Simulation summary

Task: estimate the LAK result for Ac2ZnGe (actinium zinc germanide) [Fm-3m] (remark: doubtful: it includes the strain energy of another functional's geometry).
Answer: energy of formation -0.40 eV/atom

Task: estimate the PBE+D3(BJ) result for AlB7N8 [Cm] (under 1 GPa) (remark: doubtful).
Answer: mean electron mass 1.08 m_e

Task: estimate the PET-OMat-S (machine-learned potential) result for ordered Hf0.5Zr0.5WSi2 [Pm].
Answer: bulk modulus 177 GPa

Task: estimate the WC result for ordered PtRuGe0.5Si1.5 [Pm].
Answer: energy of formation -0.59 eV/atom

Task: estimate the DFT-PBEsol result for a two-dimensional crystal of MgP2ZrS6 (in the unit cell of MgP2TiS6).
Answer: density of states at the Fermi level 0.562 states/eV per atom

Task: estimate the DFT-PBE result for NbMo3N4 (niobium molybdenum nitride) [P-6m2] ((0001) biaxial strain, ε = -0.5%).
Answer: strain normal to the (0001) plane 0.265 %

Q: What does DFT-r2SCAN give for ordered Sn1.5Si0.5C [P3m1] (+2.4% biaxial strain parallel to (0001), zero out-of-plane strain)?
A: The density of states within about 0.2 eV of the Fermi level is 0.293 states/eV per atom.

Q: What does DFT (LDA) give for Sn3STe2 [P3m1] (17% unlike-species pairs, P3m1 ordering)?
A: The density of states within about 0.4 eV of the Fermi level is 0.109 states/eV per atom and the energy relative to the P-3m1 order with 33% unlike pairs is 0.827 meV/atom.